Simulation summary

| compound | symmetry | system | functional | electronic DOS in a window of about ±0.4 eV centered on the Fermi energy [states/eV per atom] |
|---|---|---|---|---|
| In3Ag7 | P-1 | neutral Vac(Ag) defect (site 4 of 4), 30 atoms per supercell | HISS | 0.248 |
| Zn3AuNiRhZr3 | P3 | - | OFR2 | 0.646 |
| Pt2Ru3 | I4/mmm | - | SCAN | 1.007 |
| PdRhTi4 | P4/mmm | - | WC | 0.742 |
| strontium triarsenide | C2/m | Ge(As) defect (6-fold site), 8.33% Ge doping | r²SCAN+SOC | 0.146 |
| AlTi3C | R-3m | Bi(Ti) defect, sublattice concentration 1/21 | DFT-HSE06 | 0.491 |
| Ag2CaSr2 | P4/mbm | - | DFT-HSE06 | 0.576 |
| Al4CuRh3 | Pmmm | neutral Vac(Cu) defect, 32 atoms per supercell | r²SCAN+D3(BJ)-ATM | 0.347 |